Calculated properties

Crystal	Space group	Case	Functional	Remark	Result
the reaction CHCCHCHCHO* + O* → CHCCHCHCO* + OH* on Pt(111)	-	-	r2SCAN+rVV10//rev-vdW-DF2	not checked against measurements	energy change of the surface reaction, each species adsorbed on its own -0.64 eV
V_P near the interface of HfO₂ with the In-terminated (001) face of InP	-	2.0 Å into the InP from interface 2, the lower cation-terminated (001) face of InP against HfO2, at a site bonded to 4 In	TASK	one site in one model; the defect moves or rebonds away from this site; includes a wider rearrangement of the stack; not converged with the cell's size; the same calculation in HSE06 missed its lab check	trap energy ET − EV for the -1/-3 transition, with respect to the InP valence band 1.62 eV
stibnite antimony trisulfide	-	substitutional H on the S site, Wyckoff 4c, CN = 3 (Sb), d_avg = 2.75 Å	r2SCAN+rVV10 with HSE06 band edges	this method missed its lab check on levels	zero-phonon line (ZPL) for hole capture at q = -1 1.17 eV; reorganisation energy λ for hole capture by a centre of charge -1 0.68 eV; avg. phonon energy (h⁺ capture at q = -1) 16 meV; Huang–Rhys factor (lower bound) for hole capture in the -1 charge state 41.9; classical barrier for nonradiative hole capture in charge state -1 0.09 eV; 300 K emission peak width (FWHM) for capture of a VBM hole by the -1 charge state 0.45 eV
Si vacancy near the interface of SiO₂ on the (112̄0) face of 4H-SiC	-	4H-SiC side of interface 2, 0.7 Å deep, C_3O_1 site	DFT-HSE06	one site in one model; the defect moves or rebonds away from this site; includes a wider rearrangement of the stack; its rebonding leaves an atom further out short of a bond; not converged with the cell's size; a broken-symmetry spin state; this method missed its lab check	effective electron correlation energy, U_eff, of the defect in charge state +1 1.70 eV
SiO₂/Si₀.₅Ge₀.₅(001) strained to Si	-	O atom (bonded to 2 Si at 1.62 to 1.64 Å with an angle of 138°; 2.5 Å from the defect's centre; 0.8 Å into the Si0.5Ge0.5 from the interface) at interstitial H (charge -1; 1.0 Å into the amorphous SiO2 from the interface) in a stack	HSE06 ΔSCF	atoms' shifts narrowly missed their lab check; one small model of the interface; the alloy is an ordered stand-in; includes a wider rearrangement of the stack; atoms move off their sites	EB(O 1s, with defect) − EB(O 1s, same atom without defect) -0.35 eV
amorphous InGaO_x (In/Ga = 2/1)	-	O atom (neighbours Ga at 1.91 Å (which has 4 O), In at 2.11 Å (5 O), In at 2.17 Å (6 O), Ga at 2.19 Å (5 O)), quenched structure 1, no defects, broadening of 1 eV, energy axis shifted so the ZnO peak matches experiment	r2SCAN with half a core hole	not checked against measurements; a learned potential made the glass	cross section at the 1st of 5 maxima in the O K-edge NEXAFS spectrum 0.90 Mb; maximum cross-section σ_max of O K-edge absorption peak 2 of 5 0.89 Mb; σ_peak (O K-edge XAS, peak 3 of 5) 0.87 Mb; peak absorption cross section σ_peak at the oxygen K edge (4th peak out of 5) 0.98 Mb; peak absorption cross section σ_peak at the oxygen K edge (5th peak out of 5) 0.50 Mb
shorted metal-ferroelectric-metal structure of Pca2_1 Hf₀.₅Zr₀.₅O₂(001) with O-terminated RuO₂(100) as top and bottom electrodes	-	8 cation planes thick, ordered alloy, rutile RuO2 strained to fit the film, abrupt single-domain model, polarization counted from cubic fluorite, with 1/2 H added for each outermost cation at its top interface, polarized toward the top interface, at the interface that the polarization points away from	r2SCAN+rVV10	not checked against measurements; an electrode reconstructed; the film reconstructed here	d(outermost film cations–first electrode plane) 1.70 Å; buckling of the interfacial electrode plane 0.40 Å; areal Bader charge density of the nearer half of the electrode -0.80 e/nm²; avg. Bader charge, outermost film O -1.05 e; signed distance from the film's outermost cation plane to its outermost oxygen atom (outward positive) 1.52 Å
(In + Sb)-doped rutile TiO₂ (16-f.u. cell, Ti sites substituted with 1 In and 1 Sb)	-	lowest-energy arrangement identified, zero stress, space group P1, ideal rutile cell setting with a ≤ b	PBEsol on r2SCAN+rVV10 geometries	not checked against measurements; the rutile cell can't hold a distortion that may lower it	avg. Ti Born effective charge (BEC, aa component) 6.01 e; mean titanium dynamical effective charge along the b axis 6.00 e; mean titanium Born dynamical charge along c 7.39 e; avg. Sb Born effective charge (BEC, aa component) 5.95 e; mean antimony dynamical effective charge along the b axis 5.95 e; mean antimony Born dynamical charge along c 5.37 e
GaSb (gallium antimonide)	-	substitutional Bi on the Sb site	r2SCAN+rVV10	-	Bader charge on Bi for defect charge state q = 0 -0.30 e
single Ta-for-N substitution in the top atomic plane of a TiN(100) slab	-	Ta displaced from the lattice site after relaxation	r2SCAN+rVV10 on rescaled rev-vdW-DF2 geometries	the same calculation in rev-vdW-DF2 missed its lab check on pure metals	E_f(Ta_N) with μ_Ta from bulk Ta and μ_N = E(NH₃, g) − 3/2 E(H₂) 6.01 eV; energy of the impurity at this site relative to the same kind of site 4.3 Å deep (negative means more stable here) -5.95 eV
bimolecular gas-phase abstraction step CF₃ + SiH₃N(CH₃)₂ → CHF₃ + SiH₂N(CH₃)₂	-	-	r2SCAN-D4//ωB97X-D3(BJ)	the same calculation in ωB97M-V missed its lab check on activation energies	enthalpy of activation at 298 K (doublet pathway, from separated reactants) -2.6 kJ mol⁻¹
amorphous In-Ga-Zn-O (In:Ga:Zn = 1:1:2)	-	O atom (bonded to 1 In and 2 Zn; 2.90 Å from the defect) at an O vacancy (charge 0; the missing O was bonded to 2 Ga and 1 Zn; nearest metals Ga at 1.5 Å, Ga at 1.7 Å, Zn at 2.0 Å, Zn at 3.5 Å and Ga at 3.6 Å)	DFT-r2SCAN	not checked against measurements; a learned potential made the glass; with the core hole its sign may differ	O 1s BE shift (initial state only) vs. mean O BE of the defect-free film -0.54 eV; initial-state O 1s core-level binding energy shift relative to the same atom in the defect-free structure 0.11 eV
gaseous V(vinyl)4	-	name: tetravinylvanadium	r2SCAN-D4//ωB97X-D3(BJ)	not checked against measurements	VIE 6.90 eV; adiabatic ionization potential with rearrangement of the cation 4.72 eV; vertical EA 1.58 eV; adiabatic electron affinity 1.92 eV; vertical electron detachment energy of the anion 2.17 eV
amorphous In-Ga-Zn-O (In:Ga:Zn = 4:1:1)	-	H atom (neighbours In at 1.85 Å (which has 5 O), In at 2.19 Å (5 O); nearest O at 2.61 and 2.73 Å) at an O vacancy holding one H (charge +1; as H on metal; the missing O was bonded to 3 In; nearest metals In at 2.1 Å, In at 2.3 Å, In at 2.5 Å, In at 3.1 Å and In at 3.2 Å)	HSE06 on r2SCAN geometries	such values missed their lab check, which had only other elements; a learned potential made the glass	²H quadrupole coupling constant C_Q 0.039 MHz; quadrupolar asymmetry 0.46
single Nb adatom at a close-packed step of fcc Co(100)	-	-	RPBE	the same calculation in r2SCAN+rVV10 missed its lab check on metal adatoms; one such structure, met by chance	adsorption energy relative to the gas-phase atom after incorporation into or restructuring of the surface -5.899 eV
VN (vanadium nitride)	P6̄m2, No. 187	Cl bound to the V vacancy, Cl coordination: 6 N + 3 V	PBEsol on rescaled r2SCAN geometries	not checked against measurements; the lowest interstitial has a host atom off its site, which may take a high barrier to reach; in the undisturbed crystal it would dissolve less, bind to vacancies much more strongly and perhaps move faster; the small cell strains the interstitial, raising its energy	interstitial Cl–vacancy binding energy without zero-point correction (positive = attractive) 4.02 eV; vacancy trap binding energy for the chlorine interstitial (attraction positive, r2SCAN ZPVE included) 4.06 eV
the aqueous cleavage of the Si-Br bond of Si(SiH3)3-Br (a cluster model of silicon after a halogen's etch) by OH⁻	-	1 further explicit water, etchant at 1 mol/L, direct path with no adduct	r2SCAN-D4/SMD//B3LYP-D4	this method missed its lab check; no saddle was found, so a constrained structure stands in for it; in ωB97M-V/SMD it lies below a neighboring minimum, so is no barrier from that side; with so few waters the separated reactants lie too high, so the etchant seems too reactive	free-energy barrier from the separated reactants for Si–O bond formation and Si–Br bond cleavage with hydrogen transfer at 25 °C 27.3 kJ mol⁻¹
amorphous Ga2O3	-	O atom (neighbours Ga at 1.86 Å (which has 4 O), Ga at 1.87 Å (4 O), Ga at 1.92 Å (4 O); 2.36 Å from the defect) at an O vacancy (charge 0; the missing O was bonded to 3 Ga; nearest metals Ga at 1.6 Å, Ga at 1.8 Å, Ga at 2.1 Å, Ga at 3.1 Å and Ga at 3.3 Å)	DFT-r2SCAN	such values missed their lab check; a learned potential made the glass	oxygen-17 quadrupolar coupling C_Q 6.51 MHz; quadrupolar asymmetry 0.45
ZnO (zinc oxide)	-	substitutional P on the O site, net spin moment: 0 μB for charge +1, 1 μB for charge 0	DFT-r2SCAN	one charge is never the lowest (negative U); the spin is unsure	ΔQ in the one-dimensional configuration coordinate diagram (+1/0) 8.63 amu^½ Å; ΔR_max between charge states +1 and 0 0.94 Å
reaction CN* → C* + N* on Si-terminated HfSi(210) (axes b < c < a)	-	-	harmonic transition-state theory on rev-vdW-DF2	this method missed its lab check on barriers; the surface itself rearranges	log10(k1/s⁻¹), forward step, T = 200 °C 5.1; log10(k1/s⁻¹), forward step, T = 300 °C 6.5; log10(k1/s⁻¹), forward step, T = 400 °C 7.5; common logarithm of the rate constant of the back reaction in s⁻¹ per site, at 300 °C and unit coverages 4.6
reaction Ni(Me-amd)* → Ni* + Me-amd* on Si-terminated NiSi2(111) precovered with 5.2 Cl per nm²	-	1.15 nm² cell, Me-amd: N,N'-dimethylacetamidinate	RPBE//rev-vdW-DF2	the clean surface was searched harder than the layer	difference in gas-referenced transition-state energy between the covered and clean surfaces (covered − clean) 0.72 eV
a regular Si-Si bond with added H and NH2 near the interface of nitrided SiO2 on Si(001)	-	1.2 Å into the Si from interface 1	DFT-HSE06	one site in one model; one charge is only metastable; a lower structure may be missing; this method missed its lab check	trap energy ET − EV for the +2/0 transition, referenced to the Si valence band -0.19 eV; trap energy ET − EV for the +1/0 transition, referenced to the Si valence band -0.62 eV
HfSiO4	I41/amd	Mn on Hf's site, charge -2, spin 5/2, about D2d symmetry, nucleus: O with 1 Si at 1.63 Å and 2 Hf at 2.07 to 2.33 Å, 4.57 Å from the atom with the most spin, mean of 4 alike	DD-PBE0 on HSE06 geometries	-	a_iso(¹⁷O) -0.38 MHz; ¹⁷O dipolar hyperfine coupling T (A∥ = a_iso + 2T) -0.14 MHz; e²qQ/h for ¹⁷O -2.86 MHz; integrated spin magnetization in the atom's Voronoi volume 0.002 electrons
amorphous In-Zn oxide (In:Zn = 1:2)	-	O atom (bonded to 2 In and 2 Zn; 2.96 Å from the defect) at an O vacancy holding one H (charge -1; as H on metal; the missing O was bonded to 2 In and 2 Zn; nearest metals Zn at 1.9 Å, In at 2.1 Å, In at 2.3 Å, Zn at 2.7 Å and Zn at 3.2 Å)	DFT-r2SCAN	not checked against measurements; a learned potential made the glass; it may ionize in a larger cell; metals trap two of the electrons, and in HSE06 such forms are almost never as stable as charge +1; without the cell's charged background, about 0.2 eV higher per unit of positive charge; with the core hole its sign may differ	O 1s BE shift (initial state only) vs. mean O BE of the defect-free film 0.24 eV; initial-state O 1s core-level binding energy shift relative to the same atom in the defect-free structure 0.09 eV
the reactant complex of the gas-phase protolysis Ta(N(CH3)2)5 + CH3CH(CH3)OH → Ta(CH3CH(CH3)O)(N(CH3)2)4 + HN(CH3)2	-	singlet	ωB97X-D3(BJ)	-	entropy relative to the separated reactants at 298 K and 1 bar -203.3 J/(mol K); q_Hirshfeld (first reactant fragment) -0.18 e
aqueous H₂O₂/F⁻ oxidation of the Si-H bond, with Si(SiH₃)F₂-H as a cluster model of silicon	-	3 extra explicit H2O, preassociated etchant at 1 mol/L, multistep oxidation	PBE0-D3(BJ)/SMD//B3LYP-D4	this method missed its lab check	ΔG of the reactant complex vs. separated reactants (25 °C) 21.4 kJ mol⁻¹; relative Gibbs energy of TS1 (Si-O bond forming and H transfer, 25 °C, separated reactants taken as zero) 26.7 kJ mol⁻¹; G(adduct intermediate) − G(separated reactants) at 25 °C 3.3 kJ mol⁻¹; Gibbs energy of the second transition state relative to the separated reactants (Si-F forms, H-O forms, Si-H breaks, O-O breaks and H transfer, 25 °C) 43.9 kJ/mol; G(product complex) − G(separated reactants) at 25 °C -463.1 kJ mol⁻¹
amorphous In-Ga-Zn-O (In:Ga:Zn = 5:1:6)	-	O atom (bonded to 1 In and 3 Zn; 3.03 Å from the defect) at an O vacancy holding one H (charge -1; as H on metal; the missing O was bonded to 4 Zn; nearest metals Zn at 1.8 Å, Zn at 1.9 Å, Zn at 2.1 Å, Zn at 2.1 Å and Ga at 3.5 Å)	DFT-r2SCAN	not checked against measurements; a learned potential made the glass; it may ionize in a larger cell; metals trap two of the electrons, and in HSE06 such forms are almost never as stable as charge +1; without the cell's charged background, about 0.2 eV higher per unit of positive charge; with the core hole its sign may differ	O 1s BE shift (initial state only) vs. mean O BE of the defect-free film 0.06 eV; initial-state O 1s core-level binding energy shift relative to the same atom in the defect-free structure -0.16 eV
gaseous Te(OH)(OMe)	-	name: hydroxo(methoxo)tellurium	binary-encounter-Bethe (BEB) theory on G0W0 levels//ωB97X-D3(BJ)	not checked against measurements	electron energy E_max at peak ionization cross section 73 eV
N replacing O near the interface of an amorphous HfO₂ layer on amorphous In₃GaZn₂O₈	-	at a depth of 0.5 Å in amorphous In₃GaZn₂O₈ from interface 1, with 1 Ga, 1 Hf and 1 Zn nearest neighbors	DFT-HSE06	one site in one model; includes a wider rearrangement of the stack; this method missed its lab check	effective electron correlation energy, U_eff, of the defect in charge state 0 0.59 eV
C (carbon)	Fd3̄m, No. 227	substitutional Ni dopant, charge +1, spin 1/2, about C2v symmetry, nucleus: Ni with 4 C at 1.75 to 1.78 Å, part of the defect and with the most spin	DFT-HSE06	transition-metal guests' couplings missed their lab check; the orbital term is left out, and may be large	dipolar hyperfine parameter T for ⁶¹Ni (A∥ = A_iso + 2T) -46.3 MHz
HfZrO4	Pc	vacancy of Hf, net spin 1 μB at charge -1 and 0 μB at charge -2	DD-r2SCAN	such values missed their lab check	lattice relaxation energy in charge state -1, starting from the relaxed structure of charge state -2 1.55 eV; HR factor, q = -1, starting at the q = -2 geometry 37; effective phonon energy ħΩ in charge state -1, along the -1/-2 configuration coordinate 38 meV; lattice relaxation energy in charge state -2, starting from the relaxed structure of charge state -1 1.62 eV; HR factor, q = -2, starting at the q = -1 geometry 36; effective phonon energy ħΩ in charge state -2, along the -1/-2 configuration coordinate 40 meV
the aqueous cleavage of the Si-O bond of Si(C6H5)(OH)2-OSiH3 (a cluster model of a low-k film or a silane's monolayer) by HF	-	3 further explicit waters, etchant at 1 mol/L, associative path	PBE0-D3(BJ)/SMD//B3LYP-D4	this method missed its lab check	free energy of activation ΔG_act (25 °C, max. rise from reactants or any prior minimum) 54.5 kJ mol⁻¹; log10 of the pseudo-first-order Eyring rate constant per bond in s⁻¹ at 25 °C and 1 mol/L etchant 3.2